Simulation summary

[HISS] SrCO3 (Ama2): electron effective mass = 0.74 electron masses
[EAM (force field)] rhombohedral Al9Ni5Co (#146): volume = 16 Å³ per atom